Simulation summary

- gaseous MnCp2, name: bis(cyclopentadienyl)manganese: binary-encounter-Bethe (BEB) theory on Hartree-Fock orbitals with an ωB97M-V threshold (remark: not checked against measurements; its ionization threshold is unsure; a ground state's spin is unsure) total electron-impact ionization cross section at 8 eV 0.101 Å², total electron-impact ionization cross section at 10 eV 0.764 Å², total electron-impact ionization cross section at 12 eV 2.14 Å², total electron-impact ionization cross section at 15 eV 4.29 Å², total electron-impact ionization cross section at 20 eV 9.14 Å²
- gaseous Ru(chd)(CO), name: carbonyl(1,3-cyclohexadiene)ruthenium: binary-encounter-Bethe (BEB) theory on G0W0 levels//ωB97X-D3(BJ) (remark: not checked against measurements) total electron-impact ionization cross section at 8 eV 0.119 Å², total electron-impact ionization cross section at 10 eV 1.34 Å², total electron-impact ionization cross section at 12 eV 2.90 Å², total electron-impact ionization cross section at 15 eV 5.92 Å², total electron-impact ionization cross section at 20 eV 11.5 Å², total electron-impact ionization cross section at 30 eV 19.2 Å²